r2SCAN+rVV10 predicts that ZnSnAsP (space group I212121) has an average volume per atom of 23.6 Å³/atom.